Computed values

At the r2SCAN level, the B_Mg-N_O associate in magnesium oxide (MgO) (space group Fm-3m, #225) (charge -2) shows an average partial charge from Bader analysis of 2 magnesium atoms 2.2 Å away from the defect center of 1.66 e, an average partial charge from Bader analysis of 2 magnesium atoms 2.3 Å away from the defect center of 1.66 e, a Bader charge of one Mg atom 2.7 Å from the defect center of 1.66 e, an average partial charge from Bader analysis of 4 oxygen atoms 2.8 Å away from the defect center of -1.63 e, a Bader charge of one Mg atom 3.2 Å from the defect center of 1.67 e and an average partial charge from Bader analysis of 4 oxygen atoms 3.5 Å away from the defect center of -1.67 e. According to r2SCAN on r2SCAN+rVV10 geometries, a Mg atom (bonded to 5 C, and to 2 Ni and Al of the surface) of adsorbed MgCp2 (with a ligand detached from its metal) on bare (110) face of NiAl (coverage 1.08 per nm²) (remark: partly dissociated, with a bond stretched by over 18%) has a Bader atomic charge q(Mg) in the electronic ground state of 1.58 e, a Bader charge on core-ionised Mg, counting the hole's positive charge of 1.27 e and a ΔN_Bader of the adsorbate (core-hole state minus ground state, overestimates charge transfer) of 1.22. According to r2SCAN, the Mgᵢ defect in diniobium nitride (Nb₂N) (space group P-31m, #162) has a partial charge on magnesium from Bader analysis of 1.40 e, a local magnetic moment on Mg of 0 μB, an Ω_rel of 19.2 Å3 and a shortest Mg-Nb interatomic distance of 2.37 Å. At the r2SCAN level, Mg on In's site next to P on In's site in zinc-blende InP (space group F-43m) (charge -1, atom: Mg with 4 P at 2.49 to 2.59 Å, part of the defect) shows a ground-state q_Bader(Mg) of 1.55 e. At the r2SCAN level, the Mg_Sc-v_O associate in cubic scandium oxide (charge +1, on the Sc site with 6 O at 2.08 to 2.16 Å, atom: Mg with 5 O at 2.00 to 2.11 Å, part of the defect) shows a ground-state q_Bader(Mg) of 1.68 e. According to r2SCAN, the Mg_Cu-Na_Cu associate in cuprite cuprous oxide (charge +1, atom: Mg with 4 O at 1.96 to 2.07 Å, part of the defect) has a ground-state q_Bader(Mg) of 1.68 e. According to r2SCAN, Mg on Ga's site next to a vacancy of Ga in zinc-blende GaAs (space group F-43m) (charge -2, atom: Mg with 4 As at 2.55 to 2.73 Å, part of the defect) has a ground-state q_Bader(Mg) of 1.53 e. At the r2SCAN level, an added Mg atom in a-Zr₄₁Si₁₁N₄₈ (relaxed from the largest voids, mean over sites) (remark: a learned potential made the glass) shows an electrons lost by Mg at the lowest-barrier hop's transition state (Bader analysis) of 1.59 e, a Bader volume of Mg at the transition state of the easiest hop of 6.4 Å3, a magnetic moment of Mg at the saddle point of the lowest-barrier hop of 0 μB and a shortest interatomic distance to Mg at the saddle point of the minimum-barrier jump of 2.12 Å.